formula & symmetry & case & functional & remark & result \\
\hline
NbTi2SSe5 & P3m1 & +2% biaxial strain in the (0001) plane & r2SCAN+rVV10 & - & unit-cell edge length a 3.575 Å; unit-cell edge length c 18.05 Å; ρ$_{calc}$ 5.115 g/cm³; mean nearest-neighbour distance 2.554 Å; shortest Se–neighbor distance in the first coordination shell 2.556 Å; maximum distance from Se to its first-shell neighbors 2.618 Å \\
TaCu & R$\bar{3}$m, rhombohedral & - & r2SCAN & - & DOS near E$_{F}$ (about ±0.2 eV) 0.715 states/eV per atom; average electron speed at the Fermi level 5.700 10⁵ m/s; energy relative to the CsCl-type phase 111.6 meV per atom \\
Ca2AgCuS2F2 & P-4m2 & - & PBEsol & - & lowest zone-center optical phonon frequency (negative if imaginary) -62.99 1/cm; strong optical absorption onset E$_{onset}$ at 10 μm⁻¹ 3.020 eV; spectral reflectance at 589 nm 21.58 %; RI at 589 nm 2.718; extinction coefficient κ (λ = 589 nm) 0.201; RI at 193 nm 2.025 \\
arsenic monosulfide & C2/c, monoclinic & at p = 4.5 GPa & TASK & - & theoretical minimum direct band gap 1.920 eV \\
Ir8Ni3 & C2/m & - & rev-vdW-DF2 & - & DOS near E$_{F}$ (about ±0.4 eV) 1.210 states/eV per atom \\
AuCu$_{5}$P & P4/mmm, tetragonal & - & PBEsol & - & formation energy -0.04 eV/atom \\
HfTiCr$_{4}$ & Pmma, orthorhombic & -4.5% axial strain in the [100] direction & PBEsol & - & average volume per atom 13.5 A^3/atom \\
MnRhGa & Pnma, orthorhombic & - & SevenNet-l3i5 (machine-learned potential) & not the ground state & average volume per atom 14.1 A^3/atom \\
C$_{2}$H$_{9}$N$_{4}$O$_{4}$As & Cc, monoclinic & - & HSE06+D3 & doubtful & harmonic mean of the directional hole effective masses 4.418 mₑ \\
Ba$_{3}$FeTa$_{2}$O$_{9}$ & P$\bar{3}$m1, trigonal & - & PBEsol & without LO-TO splitting & highest Γ-point phonon frequency 778 1/cm \\
Sc2CoNiZn2 & C2/m & - & TPSS & - & theoretical VBM–CBM gap 0.00 eV \\
Ru$_{2}$PtAl$_{3}$ & P4/mmm, tetragonal & at p = 10 GPa & HSE12 & - & DOS near E$_{F}$ (about ±0.2 eV) 0.168 states/eV per atom \\
Al$_{2}$SiSe & I$\bar{4}$2d, tetragonal & at p = 4 GPa & r2SCAN & - & theoretical VBM–CBM gap 1.35 eV \\
TbAuCu4 & F-43m & on the lattice of UAuCu4 & PBEsol & - & mean nearest-neighbour distance 2.614 Å; ⟨d⟩ from the Tb site to its 16 NNs 2.944 Å \\
Cs2Lu2Bi2S & I4/mmm & - & PBEsol & - & formation energy -1.02 eV/atom \\
COSe & R3m & - & HSE06+D3 & - & theoretical minimum direct band gap 5.476 eV; harmonic mean of the directional hole effective masses 2.760 mₑ; polycrystalline shear modulus in the Voigt-Reuss-Hill approximation 2.58 GPa; Young's modulus (Voigt–Reuss–Hill average) 6.47 GPa; elastic tensor component C$_{11}$ 6.75 GPa; elastic tensor component C$_{12}$ 2.57 GPa \\